bond scission in Ru(CO)4* to give Ru(CO)3* and CO* on Ru(0001) with a pre-existing NH adlayer of density 7.9 nm⁻², 1.02 nm² surface supercell / harmonic transition-state theory on optB88-vdW//rev-vdW-DF2 (remark: the same calculation in rev-vdW-DF2 missed its lab check on clean surfaces' barriers; the layer rearranges into a higher form than its reference, and a lower one may exist; may be too fast, as any rise to the separated fragments isn't counted) / log10 of the reaction probability per collision from the gas (300 °C, if the layer doesn't block it) 0.0